Computed values

| Compound | Space group | System | Theory | Remark | Result | experiment |
|---|---|---|---|---|---|---|
| Ga2AlN3 | Cmc2_1, no. 36 | [010] axis strained uniaxially by +1.2% | DFT (PBEsol) | - | energy relative to the unstrained cell 1.452 meV/atom; uniaxial stress, positive in tension 3.549 GPa | - |
| Fe6TeSe5 | R3, no. 146 | - | DFT (PBE) | - | magnetic moment 0.00 μB per atom | - |
| WC-type NbN | - | - | DFT (PBEsol) | - | density of states within about 0.2 eV of the Fermi level 0.119 states/eV per atom; shear modulus (Hill average) 223.4 GPa; Young's modulus (Hill average) 549.4 GPa; elastic constant C11 595.2 GPa; elastic constant C12 224.1 GPa; elastic constant C13 154.8 GPa | NbN (phase not stated): shear modulus = 156 GPa (isotropic average); NbN (ε, hexagonal, P63/mmc): Young's modulus = 480 GPa |
| Si4CGe3 | Amm2, no. 38 | under uniaxial strain of +1.6% in the [010] direction, other dimensions fixed | rVV10 | doubtful | density of states within about 0.2 eV of the Fermi level 0.121 states/eV per atom | - |
| rhombohedral RbGeI3 | R3m, no. 160 | - | DFT (r2SCAN) | - | electron effective mass 0.27 electron masses | - |
| TiSn3S7Te | R3m | +1.5% biaxial strain in the (0001) plane, other dimensions held | DFT (PBE) | - | mean distance to the nearest neighbour 2.560 Å; shortest distance from Te to its first shell of neighbours 2.938 Å; longest distance from Te to its first shell of neighbours 2.938 Å | - |
| Au7Pd | Cmmm, no. 65 | [100] axis strained uniaxially by -1% | DFT (PBEsol) | doubtful | energy relative to the unstrained cell 0.431 meV/atom | - |
| PbSe | - | atomically thin sheet | MS2 | - | electron affinity 3.13 eV | - |
| Co3Hf3GeSi2 | P-6, no. 174 | - | MACE-MPA-0 (machine-learned potential) | - | volume 14.8 Å³ per atom | - |
| Co2Cu | P4/mmm | - | WC | - | density of states within about 0.2 eV of the Fermi level 1.463 states/eV per atom; mean Fermi velocity 2.345 10⁵ m/s; spin polarisation near the Fermi level -80.24 %; largest spin moment on one atom 1.780 μB | - |
| ZnI2O6 | P2_1, no. 4 | - | PET-MAD-S 1.6 (machine-learned potential) | - | volume 14.6 Å³ per atom | - |
| MgSiO3 | C2/m | +1% biaxial strain in the (001) plane | DFT (PBEsol) | - | lattice constant a 10.80 Å; lattice constant b 2.829 Å; lattice constant c 6.291 Å; density 3.596 g/cm³; mean distance to the nearest neighbour 1.779 Å; shortest distance from Si to its first shell of neighbours 1.627 Å | unstrained MgSiO3 (enstatite, Pbca): density = 3.2 g/cm³ (298 K) |
| Ba2TiSnO6 | P4/mmm | +1% biaxial strain in the (001) plane | DFT (PBEsol) | - | energy relative to the unstrained cell 2.650 meV/atom; mean in-plane stress, positive in tension 3.116 GPa | - |
| CuPt-ordered InP0.5As0.5 | R3m, no. 160 | [0001] axis strained uniaxially by -1% | DFT (PBE) | - | volume 27.7 Å³ per atom | - |
| Cu3Te2Se | P-6m2, no. 187 | - | DFT-LDA | - | density of states within about 0.4 eV of the Fermi level 0.354 states/eV per atom | - |
| Ga2AlIn3N6 | P31m, no. 157 | - | DFT (PBEsol) | - | formation energy -0.35 eV per atom | - |